DFT results

crystal & space group & system & theory & remark & result \\
\hline
BaGd2O4 & Pnma & temperature: 300, mass of: Ba, mass: 87.6 & Boltzmann equation in r2SCAN, with Ba's mass set to 87.6 & without scattering by spins & b-axis lattice thermal conductivity at 300 K (BTE, r2SCAN) with the atomic mass of one element changed 7.47 W/mK; r²SCAN Boltzmann transport lattice thermal conductivity κ_lat along c at 300 K with an artificial mass for one element 3.06 W/mK \\
2H-TaTe2 & P63/mmc & - & rev-vdW-DF2 & the magnetic order is undecided & magnetic moment per atom 0.08 μ_B/atom \\
TiSn3O8 & Immm & - & r²SCAN & - & mean atomic volume 11.7 Å^3/atom \\
Li3VCl6 & C2 & - & Meep, on r2SCAN with the gap of HSE06 & - & wire-grid polarizer extinction ratio at 193 nm 8.0 dB; optical transmission through the wire-grid polarizer (WGP) at 193 nm 61 % \\
Sr2Au5Zn5 & Cmmm & (010) surface & r²SCAN & - & surface energy σ 0.88 J m-2 \\
WRu7 & P-6m2 & - & r²SCAN & - & mean atomic volume 13.8 Å^3/atom \\
AlN & - & - & a fit to the RPA's screening (on r2SCAN's bands) & - & screening wavenumber 1.38 Å⁻¹ \\
Zr8O3N2 & C2/m & - & linear response in r2SCAN & - & λ_ep (r2SCAN) 0.33 \\